Simulation summary

r²SCAN-D4//ωB97X-D3(BJ) predicts that dissociative electron attachment to gas-phase PtCl yielding Cl⁻ and Pt (remark: not checked against measurements; a ground state's spin is unsure) has an Eth (thermochemical, 0 K) of -0.17 eV.
CCSD(T)//ωB97X-D3(BJ) predicts that the gas-phase dissociative ionization e⁻ + CH2NHMe → NHMe⁺ (rearranged) + CH2 + 2 e⁻ (parent molecule: methylaminomethyl radical) (remark: not checked against measurements) has an Eth (thermochemical, 0 K) of 10.14 eV.
ωB97M-V//ωB97X-D3(BJ) gives the reaction CH2Br(g) + e⁻ → CHBr⁻(g) + H(g) (remark: not checked against measurements) an Eth (thermochemical, 0 K) of 2.92 eV.
r²SCAN-D4//ωB97X-D3(BJ) predicts that the gas-phase dissociative electron attachment e⁻ + Sb(NMe2)2 → Sb(NMe2) + NMe2⁻ (remark: not checked against measurements; a ground state's spin is unsure) has an Eth (thermochemical, 0 K) of 1.49 eV.
PBE0-D3(BJ)//ωB97X-D3(BJ) predicts that dissociative electron attachment to gas-phase V(OH)2 producing V(OH)⁻ and OH (remark: not checked against measurements) has an Eth (thermochemical, 0 K) of 4.43 eV.
CCSD(T)//ωB97X-D3(BJ) predicts that the dissociative (e,2e) reaction of gas-phase TiCl(OH)2 leading to neutral Ti(OH)2 and the Cl⁺ ion (remark: not checked against measurements) has an Eth (thermochemical, 0 K) of 17.83 eV.
r²SCAN-D4//ωB97X-D3(BJ) predicts that the Ru(OH)⁺ + OH + 2e⁻ channel in electron ionization of gas-phase Ru(OH)2 (remark: not checked against measurements) has an Eth (thermochemical, 0 K) of 11.71 eV.
B2GP-PLYP-D3(BJ)//ωB97X-D3(BJ) gives the gas-phase reaction e + CF3OCH3 → CH3⁺ + CF3O + 2e (parent molecule: methyl trifluoromethyl ether) (remark: this method's mean absolute error is over its lab check's limit) an Eth (thermochemical, 0 K) of 13.82 eV.
B2GP-PLYP-D3(BJ)//ωB97X-D3(BJ) gives Cl⁻ formation from gaseous HfF2Cl2 by electron-induced ion-pair dissociation, leaving HfF2Cl⁺ (remark: not checked against measurements) an Eth (thermochemical, 0 K) of 9.73 eV.
ωB97M-V//ωB97X-D3(BJ) predicts that the gas-phase dissociative electron attachment e⁻ + In(EtCp)Me → InMe + EtCp⁻ (remark: not checked against measurements) has an Eth (thermochemical, 0 K) of -0.58 eV.
PBE0-D3(BJ)//ωB97X-D3(BJ) predicts that the ZnH⁺ + NH2 + 2e⁻ channel in electron ionization of gas-phase ZnH(NH2) (remark: not checked against measurements) has an Eth (thermochemical, 0 K) of 11.40 eV.
ωB97M-V//ωB97X-D3(BJ) gives the gas-phase dissociative electron attachment e⁻ + Mg(OH)2 → Mg(OH) + OH⁻ (remark: not checked against measurements) an Eth (thermochemical, 0 K) of 3.00 eV.